[DFT-r2SCAN] Al2Ga4Sr3 [C2/m]: 400–700 nm absorption cross section per volume of a sphere in water in the small-particle limit = 13 μm²/μm³, 700–1350 nm absorption cross section per volume of a sphere in water in the small-particle limit = 4.8 μm²/μm³